Computed values

compound, space group, system, functional, result
Mo2S6W, -, "free-standing 2D crystal, +3.6% biaxial strain in its plane", DFT-PBE, electron effective mass m* 0.35 m_0
N2TaTi, R-3m, -, DFT-PBE, bulk modulus B0 297 GPa
Al3CoN, R3m, -, DFT-PBE, "near-Fermi-level density of states (DOS, window half-width ≈ 0.2 eV) 0.678 states/eV per atom; spin polarisation near the Fermi level -35.89 %; largest atomic spin magnetic moment 0.581 Bohr magnetons"
AlN, -, free-standing 2D crystal, PBE+D4, EA 1.90 eV